Calculated properties

NaBr2F8 (I422) / HSE06 hybrid DFT / calculated band gap: 0.14 eV
Bi3B5O12 (Pnma), Ge on B's site, site 4c at 0.2 0.25 0.99, in the growth that favours it most / r2SCAN+rVV10 with HSE06 band edges (remark: further charges may be stable) / formation energy with Fermi level in mid gap: 0.70 eV
Ga2Au2MgCa (P-3m1) / r2SCAN meta-GGA / field gradient Vzz (Au): 20.5 ×10²¹ V/m² / field gradient's asymmetry (Au): 0.00 / quadrupole coupling size (Au): 271 MHz / highest NQR line (Au): 135 MHz
BiInS3 (Pnma) / HSE06 + spin-orbit coupling / undoped carriers of each sign (900 K): 2.3e+15 per cm³
lithium nitrate (LiNO3) (R-3c), calculated at 300 K / r2SCAN meta-GGA / four phonon percent of heat carrying phonons scattering: 9 / tunnelling percent of conductivity: 11
ZnMgS2 (Cm) / r2SCAN meta-GGA / rms displacement along one axis at 0 K (Mg): 0.059 Å / rms displacement along one axis at 0 K (Zn): 0.048 Å / rms displacement along one axis at 0 K (S): 0.052 Å
BaAu2GeTe2S2 (C2) / HSE06 hybrid DFT / calculated least direct gap with spin-orbit coupling: 1.26 eV
PbHgBr4 (C2/m) / r2SCAN+rVV10 / field gradient Vzz (Hg): -5.71 ×10²¹ V/m² / field gradient's asymmetry (Hg): 0.84 / quadrupole coupling size (Hg): 53.5 MHz / highest NQR line (Hg): 29.7 MHz
CrThB4 (Pbam) / r2SCAN meta-GGA / Curie Weiss temperature: 327 K
NbCa5N4F2 (Amm2) / r2SCAN meta-GGA / electron density of states mass: 0.96 m_e / effective density of conduction states at 300 K: 2.4e+19 per cm³ / distance to the next conduction band of its spin: 0.48 eV / hole mass: 1.7 m_e / hole density of states mass: 1.6 m_e / effective density of valence states at 300 K: 5.2e+19 per cm³
In2MgCu2S5 (Cm) / GW (G0W0 from r2SCAN) / calculated least direct gap: 1.23 eV / calculated band gap with spin-orbit coupling: 1.23 eV / calculated least direct gap with spin-orbit coupling: 1.23 eV
rhombohedral LaAlO3 (R-3c), Ca on La's site next to N on O's site / HSE06 hybrid DFT (remark: Ca_La–N_O(+6) may not be converged; Ca_La–N_O(+5) may not be converged) / transition level above valence band (+6/+5): 0.04 eV / transition level below conduction band (+6/+5): 5.42 eV
NbGaSr2O6 (I4/m), titanium substituting for niobium, in the growth regime where the defect forms most readily / r2SCAN with HSE06 band edges / formation energy with Fermi level in mid gap: -0.24 eV
HgMg3S4 (Pmn21), vacancy on the magnesium sublattice, Wyckoff site 4b, x = 0.25, y = 0.67, z = 0.0 / HSE06 hybrid DFT (remark: further charges may be stable) / transition level above valence band (+4/+2): 0.27 eV / transition level below conduction band (+4/+2): 2.95 eV
Nb2SrO4 (Pbcm) / HSE06 + spin-orbit coupling / undoped Seebeck coefficient (a, 900 K): 368 μV/K / undoped Seebeck coefficient (b, 900 K): -190 μV/K / undoped Seebeck coefficient (c, 900 K): 263 μV/K
double perovskite NbTmBa2O6, interstitial hydrogen atom / r2SCAN with HSE06 band edges (remark: 4f levels left out) / transition level below conduction band (+1/-1): 0.55 eV
VScGe (I4/mmm) / r2SCAN + spin-orbit coupling / magnetic anisotropy energy: 0.085 meV per magnetic atom
AlInAu2Pd2Ti2 (P-4m2), 197Au Mössbauer spectroscopy / r2SCAN meta-GGA / quadrupole splitting (Au): 0.36 mm/s / field gradient Vzz (Au): 3.40 ×10²¹ V/m² / field gradient's asymmetry (Au): 0.21
Au2NiLa6 (P21/c) / r2SCAN meta-GGA / field gradient Vzz (Ni): 5.94 ×10²¹ V/m² / field gradient's asymmetry (Ni): 0.72 / quadrupole coupling size (Ni): 23.3 MHz / highest NQR line (Ni): 12.6 MHz / field gradient Vzz (Au): 15.9 ×10²¹ V/m² / field gradient's asymmetry (Au): 0.60
IrLaSi2 (Cmcm), 193Ir Mössbauer spectroscopy / r2SCAN meta-GGA / quadrupole splitting (Ir): 0.69 mm/s / field gradient Vzz (Ir): 3.91 ×10²¹ V/m² / field gradient's asymmetry (Ir): 0.96
In3NiTi12 (P4/mmm) / r2SCAN meta-GGA / site moments (Ni): 0.47 μB
C5H9AuBr3N (Pnma) / r2SCAN+rVV10 / field gradient's asymmetry (N): 0.08 / field gradient Vzz (Au): -21.5 ×10²¹ V/m² / field gradient's asymmetry (Au): 0.46
elpasolite InKRb2F6, positive charge carriers (holes) / HSE06 + spin-orbit coupling / Seebeck coefficient at 600 K (doping 1e+18 per cm³): 844 μV/K / Seebeck coefficient at 600 K (doping 1e+19 per cm³): 646 μV/K / Seebeck coefficient at 600 K (doping 1e+20 per cm³): 447 μV/K / Seebeck coefficient at 600 K (doping 1e+21 per cm³): 247 μV/K
α-vanadium pentoxide (Pmmn), vacancy on the oxygen sublattice, on the 4e position, fractional coordinates 0.25, 0.1, 0.49 / DD-RSH-CAM (remark: further charges may be stable) / emission width at 300 K (hole capture at charge +1): 0.74 eV
Pnnm FeSe2(001) on R-3m Ba3P2O8(0001) / r2SCAN+rVV10 with HSE06 band edges / valence offset (film less substrate): 0.76 eV / conduction offset (film less substrate): -4.74 eV
Zr2FePdBi2 (I-42d), holes / HSE06 + spin-orbit coupling / Seebeck coefficient at 300 K (doping 1e+18 per cm³): 656 μV/K / Seebeck coefficient at 300 K (doping 1e+19 per cm³): 458 μV/K / Seebeck coefficient at 300 K (doping 1e+20 per cm³): 265 μV/K / Seebeck coefficient at 300 K (doping 1e+21 per cm³): 106 μV/K
Pm-3m MgPd(100) on Ia-3 In2O3(100) / r2SCAN+rVV10 (remark: this method failed a lab check: work of separation) / work of separation: 2.64 J/m²
MnZr5 (P4/mmm) / r2SCAN + spin-orbit coupling / orbital moments (spins along c, Mn): -0.015 μB / orbital moments (spins along a, Mn): -0.003 μB
PdCs2I6 (I4/mmm) / r2SCAN+rVV10 shifted to the HSE06 gap / refractive index at 589 nm: 2.66
AuRhRu2La6 (R3) / r2SCAN meta-GGA / elastic constant (C33): 54.6 GPa
SnAu2Lu2 (P42/mnm), 197Au Mössbauer spectroscopy / r2SCAN meta-GGA / quadrupole splitting (Au): 1.25 mm/s / field gradient Vzz (Au): 11.2 ×10²¹ V/m² / field gradient's asymmetry (Au): 0.56
In2Ge2O7 (Fd-3m), interstitial Ge, in the growth that favours it most / r2SCAN with HSE06 band edges (remark: further charges may be stable) / formation energy with Fermi level in mid gap: 0.17 eV